Computed values

DFT (r2SCAN) gives a neutral Cu-on-Zn antisite in SrIrCuZn (R3m) (32-atom cell) a density of states N(E) averaged over approximately E_F ± 0.4 eV of 0.448 states/eV per atom. DFT (PBEsol) gives Fr2MoOCl5 (I4mm) a V/N of 30.4 Å³ per atom. WC gives a (0 0 1) slab of SrPtH4 (Immm) (14.0 Å thick film) a theoretical energy band gap of 1.77 eV. DFT (r2SCAN) gives a neutral H interstitial in CsLiCdO2 (C2/m) (30-atom cell) a greatest distance moved by any host atom of 0.433 angstrom. WC predicts that Ag replacing Si (Ag_Si) in Ba3SiO5 (I4/mcm) (on 1 of 4 sublattice sites) has a M_tot per cell of 1 Bohr magnetons and a maximum atom-resolved spin moment of 0.209 Bohr magnetons. r²SCAN+D3(BJ) gives ordered SiS0.5Se1.5 (C2/m) a formation enthalpy of -0.57 eV/atom. hybrid DFT (HSE06) predicts that a sheet of Hf3S2SeTe3 (remark: doubtful) has an ionization potential (IP) of 5.13 eV. DFT (r2SCAN) predicts that a (1 0 0) slab of ordered PbSe0.4Te0.6 (I4/mmm) (4.5 Å thick film) has a surface energy per unit area of 0.20 J/m². hybrid DFT (HSE06) gives the (10-11) surface of A-type Y2O3 (P-3m1) (5.5 Å film) a surface energy per unit area of 1.60 J/m². When Y2O3 (cubic, Ia-3) is measured, the mean surface energy is 1.66 J/m² (surface enthalpy). PET-OMat-S (machine-learned potential) predicts that Nb6CoRh (Pm-3) has a V/N of 16.9 Å³ per atom. TM gives a neutral O-site vacancy (V_O) (3-fold site) in a sheet of AgSeO3 (pure-element reservoirs, 20-atom supercell) (remark: doubtful: it includes the strain energy of another functional's geometry) a defect formation energy of -0.15 eV. DFT (PBEsol) gives NbV2C2 (R-3m) a density of states N(E) averaged over approximately E_F ± 0.2 eV of 0.523 states/eV per atom, a G_Hill of 137.6 GPa, a Hill Young's modulus E_H of 348.1 GPa, a C11 of 483.6 GPa, a C12 of 114.2 GPa and a C13 of 148.7 GPa.